Simulation summary

When pyrochlore La2Hf2O7 is calculated with evGW0 from r²SCAN, the evGW0 direct band gap is 6.88 eV.